Simulation summary

When KCN$_{5}$O$_{2}$ (space group Cc, monoclinic) is calculated with HSE06+BSE, the lowest direct exciton binding energy is 3.777 eV and the first bright exciton energy E$_{X}$ is 2.794 eV. When AlCl3 (aluminum chloride) (space group R-3) is calculated with HSE06+BSE, the lowest direct exciton binding energy is 1.764 eV, the first bright exciton energy E$_{X}$ is 5.879 eV and the refractive index at 589 nm including excitonic effects is 1.920. As measured, AlCl3 (hexagonal) has a refractive index of 1.56 (at 589 nm). When K$_{2}$NaYCl$_{6}$ (space group R$\bar{3}$, rhombohedral) is calculated with HSE06+BSE, the lowest direct exciton binding energy is 2.029 eV, the first bright exciton energy E$_{X}$ is 5.011 eV, the photon energy at which the absorption coefficient reaches 10 μm⁻¹ is 4.952 eV, the R(589 nm) is 7.583 % and the refractive index at a wavelength of 589 nm is 1.760. We ran HSE06+BSE on XeC$_{2}$O$_{4}$F$_{2}$ (space group C2/m, monoclinic) (-4.5% biaxial strain in the (100) plane) and found that its lowest direct exciton binding energy is 3.828 eV. When CH3N3O2S (space group P-1) is calculated with HSE06+BSE, the lowest direct exciton binding energy is 3.940 eV and the first bright exciton energy E$_{X}$ is 4.337 eV. We ran HSE06+BSE on scheelite-type YVO$_{4}$ (space group I4$_{1}$/a, tetragonal) (+1.2% biaxial strain in the (100) plane) and found that its lowest direct exciton binding energy is 1.042 eV, its first bright exciton energy E$_{X}$ is 3.804 eV and its refractive index at 589 nm including excitonic effects is 2.251. In the lab, unstrained YVO4 (tetragonal, I41/amd) shows a refractive index of 2.1 (single crystal, average index). When CsRb2CdF5 (space group Immm) (-2.25% biaxial strain in the (100) plane, other dimensions held) is calculated with HSE06+BSE, the lowest direct exciton binding energy is 1.265 eV and the refractive index at 589 nm including excitonic effects is 1.560. When C$_{2}$H$_{6}$O$_{6}$ (space group P2$_{1}$/c, monoclinic) (at 6 GPa) is calculated with HSE06+BSE, the lowest direct exciton binding energy is 2.932 eV, the first bright exciton energy E$_{X}$ is 4.391 eV and the refractive index at 589 nm including excitonic effects is 1.716. When thortveitite-type Sc$_{2}$Ge$_{2}$O$_{7}$ (at 12 GPa) is calculated with HSE06+BSE, the lowest direct exciton binding energy is 0.893 eV, the first bright exciton energy E$_{X}$ is 5.851 eV, the photon energy at which the absorption coefficient reaches 10 μm⁻¹ is 5.842 eV, the R(589 nm) is 11.09 % and the refractive index at a wavelength of 589 nm is 1.999. Measurements on Sc2Ge2O7 (C2/m) at ambient pressure find a refractive index of 1.847. When C$_{8}$H$_{7}$NO$_{2}$ (space group P2$_{1}$, monoclinic) (at 0.5 GPa) is calculated with G0W0+BSE, the lowest direct exciton binding energy is 2.369 eV and the first bright exciton energy E$_{X}$ is 3.693 eV. We ran HSE06+BSE on scheelite-type ZrSiO$_{4}$ (at 4 GPa) and found that its lowest direct exciton binding energy is 0.782 eV, its first bright exciton energy E$_{X}$ is 5.417 eV, its photon energy at which the absorption coefficient reaches 10 μm⁻¹ is 5.285 eV, its R(589 nm) is 12.72 % and its refractive index at a wavelength of 589 nm is 2.109. As measured, ZrSiO4 (zircon, I41/amd) at ambient pressure has a refractive index of 1.923 (at 589 nm, approximate). We ran G0W0+BSE on pyrite-type GeN$_{2}$ (-0.5% biaxial strain in the (001) plane) and found that its lowest direct exciton binding energy is 0.286 eV and its refractive index at 589 nm including excitonic effects is 2.596. We ran HSE06+BSE on SbNO$_{2}$F$_{6}$ (space group Cmmm, orthorhombic) (at 4 GPa) and found that its lowest direct exciton binding energy is 3.135 eV, its first bright exciton energy E$_{X}$ is 4.681 eV, its R(589 nm) is 5.081 % and its refractive index at a wavelength of 589 nm is 1.582. When C$_{6}$H$_{2}$B$_{2}$Cl$_{2}$Se$_{4}$ (space group P$\bar{1}$, triclinic) (at 2 GPa) is calculated with G0W0+BSE, the lowest direct exciton binding energy is 0.786 eV, the first bright exciton energy E$_{X}$ is 3.609 eV and the refractive index at 589 nm including excitonic effects is 2.128. When TlYbF3 (space group Pm-3m) is calculated with HSE06+BSE, the lowest direct exciton binding energy is 0.810 eV, the first bright exciton energy E$_{X}$ is 4.886 eV, the photon energy at which the absorption coefficient reaches 10 μm⁻¹ is 4.668 eV, the R(589 nm) is 9.284 % and the refractive index at a wavelength of 589 nm is 1.876. When LaAsO$_{4}$ (space group I4$_{1}$/amd, tetragonal) is calculated with HSE06+BSE (remark: doubtful), the lowest direct exciton binding energy is 0.888 eV and the refractive index at 589 nm including excitonic effects is 1.899.